C4H6I2N2Zn [Cmcm], at 4 GPa | DFT (LDA) (remark: doubtful) | hole effective mass mh* harmonically averaged over directions: 0.708 m_e
Ge2Bi2S2Te3 [R3m, No. 160] | r2SCAN+rVV10 | hole effective mass mh* harmonically averaged over directions: 0.417 m_e
Ba3ZnP2O [P4/mmm, No. 123], P = 1.5 GPa | DFT-PBEsol (remark: doubtful: the gap is so narrow that the bands may be inverted) | hole effective mass mh* harmonically averaged over directions: 0.268 m_e
Si2H2Cl4 [P2_1/c, No. 14], +1.5% strain along [001], no Poisson relaxation | rVV10 (remark: doubtful) | hole effective mass mh* harmonically averaged over directions: 2.726 m_e
Ag2ZnSiS2Te2 [Pm, No. 6] | DFT (r2SCAN) (remark: doubtful: the gap is so narrow that the bands may be inverted) | hole effective mass mh* harmonically averaged over directions: 0.208 m_e
YAgTe2 [C2/m, No. 12] | TASK | hole effective mass mh* harmonically averaged over directions: 0.349 m_e
SrLaNaSTe2 [Cmcm, No. 63] | DFT (r2SCAN) | hole effective mass mh* harmonically averaged over directions: 0.620 m_e
double perovskite strontium aluminum niobate, ε_[111] = +2.4%, uniaxial | hybrid DFT (HSE06) (remark: doubtful: the result may have an error that comes from the set-up or the analysis) | hole effective mass mh* harmonically averaged over directions: 1.150 m_e
C6H22F4N2Sn [P-1, No. 2] | PBEsol+D3(BJ) (remark: doubtful) | hole effective mass mh* harmonically averaged over directions: 6.369 m_e
C2H7N3S2 [P-1, No. 2], P = 3 GPa | r2SCAN+D3(BJ) (remark: doubtful: the cell may not be fully relaxed) | hole effective mass mh* harmonically averaged over directions: 3.284 m_e
AgC4N3 [Ima2], at 4 GPa | r2SCAN+D3(BJ) (remark: doubtful) | hole effective mass mh* harmonically averaged over directions: 2.200 m_e
BaMgBiF [P4/nmm] | SOGGA | hole effective mass mh* harmonically averaged over directions: 0.320 m_e